DFT results

| crystal | space group | theory | result |
|---|---|---|---|
| Ba2 Cs1 I8 Np1 | P2/m, no. 10 | r2SCAN+U | nearest-neighbour bond length d(Np–I) 3.12 Å; nearest-neighbour bond length d(Ba–I) 3.39 Å; nearest-neighbour bond length d(Cs–I) 3.69 Å |
| Ni3VS4 | P-43m | r²SCAN | absorption cross section per unit volume of a small sphere in water from 400 to 700 nm 15 μm²/μm³; absorption cross section per unit volume of a small sphere in water from 700 to 1350 nm 7.7 μm²/μm³ |
| K2Na2Sm4Ta2O13 | C2/c | r²SCAN | average QTAIM charge of K 0.85 e; average QTAIM charge of Na 0.87 e; average QTAIM charge of Sm 2.19 e; average QTAIM charge of Ta 2.83 e; average QTAIM charge of O -1.37 e |
| Cl1 Ni1 O2 Sb1 | P21/m, no. 11 | r2SCAN+U+rVV10 shifted to the HSE06 gap | principal refractive index at 589 nm (26° from a) 2.16; refractive index along the b axis at 589 nm 2.26; n at 589 nm along the indicatrix axis 22° from the crystallographic c axis 2.28 |
| C15H15FN2O2 | P-1, no. 2 | r2SCAN+rVV10 | mean Bader atomic volume of carbon 9.1 Å^3; mean Bader atomic volume of hydrogen 6.0 Å^3; mean Bader atomic volume of oxygen 14.6 Å^3; mean Bader atomic volume of nitrogen 18.4 Å^3; mean Bader atomic volume of fluorine 17.0 Å^3 |
| AgZnInSe3 | Cm | r2SCAN+rVV10 | electron effective mass m* 0.09 m0 |
| Ac2CuP2O | C2/m | r²SCAN | NN P–P separation 2.26 Å; nearest-neighbour bond length d(Cu–P) 2.35 Å; nearest-neighbour bond length d(Ac–O) 2.46 Å |
| Fe6 Si5 Ti1 | Immm, no. 71 | r²SCAN | solar energy absorption of an opaque layer 51 %; T_lum (film thickness 10 nm) 21 %; spectral width of the indefinite-permittivity range 0.00 eV; mean imaginary dielectric constant ε₂ due to interband transitions at wavelengths of 800 to 2500 nm 18 |
| Au6 Ge2 Zn1 | C2/m, no. 12 | r²SCAN | DOS(E_F) 0.33 per eV per atom |
| O6 Pu1 Rb2 Tl3 | C2/m, no. 12 | HSE | calculated minimum direct energy gap 2.09 eV |
| Cu2 K2 S4 U1 | C2/m, no. 12 | r²SCAN | average QTAIM charge of K 0.82 e; average QTAIM charge of Cu 0.46 e; average QTAIM charge of U 2.04 e; average QTAIM charge of S -1.15 e |
| Na2 O7 Pa2 Rb1 | I4/mmm, no. 139 | r²SCAN | magnetic moment 0.1 μB per atom |
| CaPd2In7 | I4/mmm | r²SCAN | bare Drude plasma energy 5.69 eV; minimum unscreened plasma energy over polarizations 5.07 eV; lowest plasmon energy 11.58 eV; −ε_1/ε_2 at 633 nm 0.69; solar energy absorption of an opaque layer 26 %; T_lum (film thickness 10 nm) 19 % |
| Ca3 Mg7 Pt4 | C2/m, no. 12 | r²SCAN | elastic stiffness constant C44 37.7 GPa; elastic stiffness constant C55 22.6 GPa; elastic stiffness constant C66 34.5 GPa; elastic stiffness constant C15 -4.6 GPa; elastic stiffness constant C25 2.4 GPa; elastic stiffness constant C35 -1.0 GPa |
| Pd9 Ti2 Zr1 | P4/mmm, no. 123 | r²SCAN | B_0 194 GPa |
| Hf2ZnC | R3m | r²SCAN | L* value 72; color coordinate a* 8; b* value 11; C*_ab 13 |
| C12H14N4O4 | Fdd2 | r2SCAN+rVV10 | energy above the convex hull 210 meV atom⁻¹; cohesive energy E_c 4.87 eV/atom; ρ 1.53 g cm⁻³ |
| Fe1 Mn1 Sn1 | Cmcm, no. 63 | r²SCAN | elastic stiffness constant C11 218 GPa; elastic stiffness constant C12 96.6 GPa; elastic stiffness constant C13 43.3 GPa; elastic stiffness constant C22 175 GPa; elastic stiffness constant C23 32.2 GPa; elastic stiffness constant C33 180 GPa |
| N1 Nb2 Pt1 | Cmcm, no. 63 | r²SCAN | cell volume per atom 14 Å3/atom |
| Bi1 Ca1 In1 | Pnma, no. 62 | r2SCAN+rVV10 | L* value 78; color coordinate a* 1; b* value 0.00; C*_ab 1 |
| LaAu2GeSi | I4mm | r²SCAN | mean Bader atomic volume of lanthanum 21.8 Å^3; mean Bader atomic volume of gold 22.4 Å^3; mean Bader atomic volume of germanium 19.4 Å^3; mean Bader atomic volume of silicon 15.2 Å^3 |
| C3H5NO2SZn | P212121, no. 19 | HSE | calculated minimum direct energy gap 5.66 eV; calculated band-gap energy (incl. SOC) 5.63 eV |
| TiFe2Ni9 | P4/mmm | r²SCAN | spectral width of the indefinite-permittivity range 0.00 eV; mean imaginary dielectric constant ε₂ due to interband transitions at wavelengths of 800 to 2500 nm 55 |
| Cd1 Cs2 Sb2 Zn1 | Ibam, no. 72 | r2SCAN+rVV10 | modulus of the antimony nuclear quadrupole coupling e²Qq/h 87.5 MHz; highest zero-field quadrupole resonance frequency of the Sb nuclei 25.9 MHz |